TaZrSi (space group I4/mmm, no. 139), (001) surface, t_film = 21.9 Å
functional: DFT (r2SCAN)
density of states within about 0.2 eV of the Fermi level: 0.554 states/eV per atom

TaNa2RbSe4 (space group I-42m, no. 121)
functional: DFT (PBEsol)
remark: without LO-TO splitting
top optical phonon: 271 cm-1

Fe2Co3, (0001) film, about 10 Å thick ({111} on the underlying cubic axes), with Ni for the outermost Fe
functional: PBEsol+DMFT
theoretical band gap: 0.0 eV

CrWTiHf2N5 (space group Imm2)
functional: v2-sregTM
net moment: 0.2 μB/atom

TiCo2Al5 (space group I4/mmm), neutral C interstitial, 32-atom cell, from the pure elements
functional: DFT (PBEsol)
defect formation energy: 0.1 eV

PdTlF3 (space group Pm-3m, no. 221), neutral fluorine self-interstitial (F_{i}), 40-atom simulation cell, with respect to the elemental phases
functional: r2SCAN+SOC
remark: doubtful
defect formation energy: -1.0 eV

VHfCr2N4 (space group R3m, no. 160)
functional: DFT (r2SCAN)
theoretical band gap: 0.0 eV

InLaOSe2 (space group P4/nmm, no. 129), (100) surface, t_film = 8.2 Å
functional: DFT-LDA
remark: doubtful: it includes the strain energy of another functional's geometry
surface energy: 0.6 J/m2

Sn2PtS6, neutral Sn vacancy in a sheet, 27-atom cell
functional: HSE12
electron affinity: 4.3 eV

GaZr2 (space group P63/mmc, no. 194), (11-20) surface, t_film = 9.6 Å
functional: GAM
theoretical band gap: 0.0 eV
measured: bulk GaZr2 (C16, I4/mcm): band gap = 0 eV (a metal, no gap)

Na2Li2IrO4 (space group C2/m), neutral O vacancy (3-fold site), 27-atom cell, from the pure elements
functional: r2SCAN+rVV10
remark: doubtful: it includes the strain energy of another functional's geometry
defect formation energy: 3.8 eV

LiAgRb2Te2 (space group P-4m2, no. 115)
functional: PET-MAD-S 1.6 (machine-learned potential)
bulk modulus: 22 GPa

PtSn2ZrSe8 (space group C2, no. 5), sheet, 2L
functional: rVV10
cleavage energy: 0.4 J/m2

AlZn2SrSi (space group I4mm, no. 107), (100) surface, t_film = 6.4 Å
functional: HSE12s
theoretical band gap: 0.0 eV

Cr23C6 (space group Fm-3m, no. 225), magnesium replacing chromium (Mg_{Cr}) (4-fold site), 1 of 23 replaced
functional: DFT (PBEsol)
substitution energy: 1.6 eV

WTeO6 (space group R-3, no. 148)
functional: MACE-MPA-0 (machine-learned potential)
volume: 13 Å³/atom